Computed values

formula & symmetry & system & theory & remark & result \\
\hline
VN & P-6m2 & Sn on V's site, rich limits set by the pure elements or spontaneous vacancies, ignoring other compounds & optB86b-vdW on r²SCAN geometries & not checked against measurements & defect formation energy of dissolved Sn, V-rich chemical potentials, bulk Sn reference 6.75 eV; defect formation energy of dissolved Sn, N-rich chemical potentials, bulk Sn reference 4.01 eV \\
tetragonal niobium trialuminide & I4/mmm, No. 139 & vanadium on the niobium site & optB86b-vdW on r²SCAN geometries & not checked against measurements & solution energy of V relative to bulk V and bulk Nb 0.67 eV \\
cubic Al1 Sc1 & Pm-3m, No. 221 & Sn_{Sc} center & PBEsol on r²SCAN geometries & not checked against measurements; may not be converged with the cell's size & solution energy of Sn relative to bulk Sn and bulk Sc 1.40 eV \\
hexagonal molybdenum phosphide & P-6m2, No. 187 & Sn_{Mo} center & optB86b-vdW on r²SCAN geometries & not checked against measurements & solution energy of Sn relative to bulk Sn and bulk Mo 4.86 eV \\
hexagonal pentatitanium trisilicide & P63/mcm, No. 193 & Zr_{Ti} center, the lowest of the inequivalent sites, rich limits set by the pure elements or spontaneous vacancies, ignoring other compounds & r²SCAN & not checked against measurements & defect formation energy of dissolved Zr, Ti-rich chemical potentials, bulk Zr reference -0.10 eV; defect formation energy of dissolved Zr, Si-rich chemical potentials, bulk Zr reference -1.41 eV \\
trigonal divanadium nitride & P-31m, No. 162 & F bound to the N vacancy, the lowest of the inequivalent N sites, F next to 6 V, including the vacancy's formation, F taken from F2 gas, removed N referred to the pure element & r²SCAN & not checked against measurements & dissolution energy neglecting zero-point vibrations 1.91 eV; zero-point-corrected energy of solution ΔE_sol 1.94 eV \\
cubic nickel & Fm-3m, No. 225 & S_{i} center, ferromagnetic, most stable site, S next to 6 Ni, S taken from H2S with release of H2 & RPBE & not checked against measurements & dissolution energy neglecting zero-point vibrations 2.18 eV; zero-point-corrected energy of solution ΔE_sol 2.12 eV \\
orthorhombic titanium monosilicide & Pnma, No. 62 & Be_{Si} center, rich limits set by the pure elements or spontaneous vacancies, ignoring other compounds & optB86b-vdW on r²SCAN geometries & not checked against measurements & defect formation energy of dissolved Be, Ti-rich chemical potentials, bulk Be reference -0.76 eV; defect formation energy of dissolved Be, Si-rich chemical potentials, bulk Be reference 0.79 eV \\
orthorhombic dimolybdenum carbide & Pbcn, No. 60 & Cl_{i} center, most stable site, Cl next to 6 Mo and 3 C, host C displaced off the lattice sites, Cl taken from HCl with release of H2 & RPBE on rescaled r²SCAN geometries & not checked against measurements; the lowest interstitial has a host atom off its site, which may take a high barrier to reach; in the undisturbed crystal it would dissolve less, bind to vacancies more strongly and perhaps move faster & dissolution energy neglecting zero-point vibrations 6.25 eV; energy of dissolution (r2SCAN ZPVE included) 6.27 eV \\
hexagonal tantalum mononitride & P-62m, No. 189 & P bound to the Ta vacancy, the lowest of the inequivalent Ta sites, P next to 3 N, including the vacancy's formation, P taken from P2 gas, removed Ta referred to the pure element & RPBE on rescaled r²SCAN geometries & not checked against measurements & dissolution energy neglecting zero-point vibrations 3.26 eV; energy of dissolution (r2SCAN ZPVE included) 3.31 eV \\
cubic zirconium mononitride & Fm-3m, No. 225 & S bound to the N vacancy, S next to 6 Zr, including the vacancy's formation, S taken from S2 gas, removed N referred to the pure element & r²SCAN+rVV10 on rescaled r²SCAN geometries & not checked against measurements & dissolution energy neglecting zero-point vibrations 1.95 eV; energy of dissolution (r2SCAN ZPVE included) 2.01 eV \\
V2AlC & P63/mmc & interstitial Mn & r²SCAN & not checked against measurements & solution energy of Mn relative to bulk Mn 3.50 eV \\